First-principles data

IrGe4 (P3121), Na substituting for Ge (site 2 of 3), 1 in 24 by PBEsol → N(E) within ~0.4 eV of EF 0.302 states/eV per atom
ZrWC₂ (P3, #143), Hf substitutional on Zr (HfZr) (6-fold site), site fraction 1/9 by r2SCAN → N(E) within ~0.4 eV of EF 0.392 states/eV per atom
YSc₂InN (P2/m, #10) by r2SCAN → N(E) within ~0.4 eV of EF 0.472 states/eV per atom
Mg₂InBi (Pmmn, #59), Cd substitutional on In (CdIn), site fraction 1/8 by HSE06 → N(E) within ~0.4 eV of EF 0.395 states/eV per atom
Ba₂Au₆Tl₅In (Pm, #6) by TM → N(E) within ~0.4 eV of EF 0.404 states/eV per atom
Fe2Pt3Ni3 (F222), neutral Pt vacancy (next to 4 Fe, 6 Ni and 2 Pt), 32-atom cell by PBEsol (remark: doubtful: it relaxed to a cell whose proportions differ from the given one's by over 8%) → N(E) within ~0.4 eV of EF 0.916 states/eV per atom, near-EF spin polarization -49.24 %, M_tot per cell 37.03 Bohr magnetons, maximum spin magnetic moment on a single atom 3.123 Bohr magnetons
Zr₃Pt₂AuAl₃ (P31m, #157) by mBEEF → N(E) within ~0.4 eV of EF 0.504 states/eV per atom
NbPdSi (Pnma, #62), Pb substitutional on Nb (PbNb), doped with 12.5% lead by LDA → N(E) within ~0.4 eV of EF 0.602 states/eV per atom